| Compound | Case | Functional | Remark | ⁷¹Ga quadrupolar coupling constant C_Q [MHz] |
|---|---|---|---|---|
| amorphous InGaZnO4 of low density (4.75 g/cm³) | Ga atom (bonded to 4 O; 2.82 Å from the defect) at an O vacancy (charge +2; the missing O was bonded to 2 In and 1 Ga; nearest metals Ga at 2.0 Å, In at 2.4 Å, Zn at 2.8 Å, Ga at 2.8 Å and In at 2.8 Å) | HSE06 on r2SCAN geometries | such values missed their lab check; a learned potential made the glass; includes a lasting rearrangement of the glass | 8.7 |